According to PET-OMat-S (machine-learned potential), a neutral vacancy on the Hf sublattice (VHf) (7-fold site) in hexagonal CuHf5Sb3 (P63/mcm, no. 193) (36-atom cell, from the pure elements) has a ΔEf of 1.51 eV.

According to HSEsol, Nb substituting for Ti in L12 TiIr3 (Pm-3m) (1 in 8) has an average DOS within approximately ±0.4 eV of the Fermi level of 0.479 states/eV per atom.

According to optB88-vdW, a neutral N interstitial in ZnGaBi (F-43m) (24-atom cell) has a computed energy gap between occupied and unoccupied states of 0.000 eV.

According to r2SCAN meta-GGA, a Mg dopant on a Li site (Mg_{Li}) in tetragonal VLi2GeO5 (P4/nmm, no. 129) (12.5% Mg) has an a-axis length of 6.556 Å, a c-axis lattice parameter of 4.479 Å, a ⟨dNN⟩ (dopant site, 4-fold coordination) of 2.055 Å and a change in average atomic volume of 0.867 %.

At the r2SCAN meta-GGA level, the (001) orthorhombic Ti3B3N surface (Cmcm, no. 63) (6.0 Å film) shows a surface energy per unit area of 3.38 J/m².

At the HSE06 hybrid DFT level, a neutral Sr vacancy (next to 3 Se and 3 Te) in Sr3SeTe2 (P-3m1) (24-atom cell) shows a computed largest Eg near the Fermi energy of 2.616 eV and a computed energy gap between occupied and unoccupied states of 0.000 eV.

At the GGA-PBEsol level, La3ScO6 (R-3) shows a volume of 16.2 Å³ per atom.

At the vdW-DF-C09 level, the (11-20) trigonal Ni2ZrLaGe2 surface (P-3m1, no. 164) (6.3 Å film) (remark: doubtful: it includes the strain energy of another functional's geometry) shows a surface energy per unit area of 2.00 J/m².

At the PBEsol+DMFT level, rhombohedral VTiC (R3m, no. 160) shows a largest paramagnetic-state d-shell local moment at long times of 0.234 μB, a maximum equal-time d-shell moment of 1.822 μB and a quasiparticle mass enhancement factor m*/mb of 1.224.

At the HSE12s level, trigonal K2FrF3 (P-3m1, no. 164) shows a C13 of 22.54 GPa, a C33 of 45.47 GPa, a C44 of 17.86 GPa and a Poisson's ratio (Hill) of 0.290.

According to PET-MAD-S 1.6 (machine-learned potential), tetragonal Nb2TaGe2 (P4/mbm, no. 127) has a polycrystalline shear modulus in the Voigt-Reuss-Hill approximation of 83.41 GPa, a Hill-averaged Young's modulus of 214.2 GPa, a C11 of 278.2 GPa, a C12 of 133.8 GPa, a C13 of 113.8 GPa and a C33 of 223.5 GPa.

According to HSE06 hybrid DFT, a S dopant on an O site (SO) (site 2 of 3) in orthorhombic Ta2ZnO6 (Imm2, no. 44) (1 in 24) has a computed largest Eg near the Fermi energy of 2.819 eV and a computed energy gap between occupied and unoccupied states of 2.819 eV. In the lab, undoped Ta2ZnO6 (Pbcn) shows a band gap of 4.36 eV.

According to r2SCAN meta-GGA, the (100) monoclinic Cu5Mg surface (C2/m, no. 12) (7.8 Å film) has a computed bandgap energy of 0.00 eV.

At the HSE06 hybrid DFT level, the (100) tetragonal PtTi2 surface (I4/mmm, no. 139) (6.3 Å film) shows a work function of 3.61 eV.

At the GGA-PBEsol level, BaPtO3 (P63mc) shows a polycrystalline shear modulus in the Voigt-Reuss-Hill approximation of 28.26 GPa, a Hill-averaged Young's modulus of 74.76 GPa, a C11 of 110.3 GPa, a C12 of 40.05 GPa, a C13 of 29.90 GPa and a C33 of 240.9 GPa.

At the SCAN level, Hf4TiMoSi4 (P4/m) (remark: doubtful: it includes the strain energy of another functional's geometry) shows an E_form of -0.79 eV/atom.

According to rVV10, a 2D form of monoclinic ScBr2I (C2/m, no. 12) (2 layers) has an electron affinity of 4.39 eV.

At the HISS level, a neutral Te vacancy (next to 3 Hf) in a sheet of Hf2PtSe4Te2 (27-atom cell) shows a computed largest Eg near the Fermi energy of 0.864 eV and a computed energy gap between occupied and unoccupied states of 0.864 eV.

At the DFT-LDA level, the (100) tetragonal Au6NiPd surface (I4/mmm, no. 139) (10.1 Å film) (remark: doubtful) shows an average DOS within approximately ±0.2 eV of the Fermi level of 0.642 states/eV per atom.

At the WC level, the (10-11) D019 Fe3Ge surface (P63/mmc, no. 194) (9.0 Å film) shows an average DOS within approximately ±0.2 eV of the Fermi level of 0.940 states/eV per atom, a spin polarization near the Fermi level of -13.47 % and a largest on-site spin moment of 2.340 μB.

According to GGA-PBEsol, a neutral vacancy on the Al sublattice (VAl) (11-fold site) in tetragonal Al5FeSc (P4/mmm, no. 123) (28-atom cell, from the pure elements) has a ΔEf of 2.56 eV.

According to optB88-vdW, the (11-20) trigonal CdYCsBr6 surface (P312, no. 149) (14.3 Å film) has an IP of 7.00 eV.

At the PET-MAD-S 1.6 (machine-learned potential) level, a neutral Mo-on-Ta antisite (site 1 of 2) in Ta4Mo3 (R-3m) (28-atom cell, Mo-rich) shows a ΔEf of -0.29 eV.

At the r2SCAN+D3(BJ)-ATM level, Ag3Cu (P4/nmm) shows an E_form of 0.05 eV/atom.

At the r2SCAN meta-GGA level, a N dopant on an As site (NAs) (next to 4 Ga) in monoclinic Ga3In2As2Sb3 (Cm, no. 8) (1 in 6) shows a computed energy gap between occupied and unoccupied states of 0.000 eV.

According to r2SCAN+SOC, rhombohedral Ga13N2 (R-3m, no. 166) has an E_form of 0.03 eV/atom.

At the r2SCAN meta-GGA level, the (100) surface of Ti2Cu3Al (Cmmm) (6.2 Å film) (remark: doubtful: it includes the strain energy of another functional's geometry) shows a surface energy per unit area of 1.74 J/m².

According to r2SCAN meta-GGA, hexagonal IrSc6TeSe (P-62c, no. 190) has a volume of 21.2 Å³ per atom.

At the r2SCAN meta-GGA level, the (100) monoclinic Ca8Sr4Ba surface (C2/m, no. 12) (18.9 Å film) shows a work function of 2.69 eV.

According to r2SCAN meta-GGA, a neutral Au antisite on the Al site (AuAl) (next to 2 Al) in monoclinic Al3AuLa3 (C2/m, no. 12) (42-atom cell) has an average DOS within approximately ±0.4 eV of the Fermi level of 0.625 states/eV per atom.

According to HSE06+D3(BJ), a neutral H interstitial in Sr2SnI6 (R-3m) (36-atom cell, from the pure elements) (remark: doubtful: it includes the strain energy of another functional's geometry) has a ΔEf of 2.07 eV.

According to GGA-PBEsol, the (101) tetragonal GaNi2Sc3 surface (P4/mmm, no. 123) (12.0 Å film) has a work function of 3.71 eV.